DFT results

With r2SCAN meta-GGA, we obtain for Sc₄B (space group Cmcm, no. 63) a net spin moment of 0.06 μB/atom. With r²SCAN+DMFT at 600 K with a fixed double counting, paramagnetic, we obtain for ScTi₄Mn₂ (space group I4/mmm, no. 139) (double counting: fixed, bands: r2scan, kelvin: 600) a paramagnetic DMFT band gap of 0.0 eV, a largest dynamically screened local magnetic moment along a single axis in the paramagnetic phase (DMFT) of 0.86 Bohr magnetons and a largest unscreened (instantaneous) local moment along one axis within DMFT of 2.16 Bohr magnetons.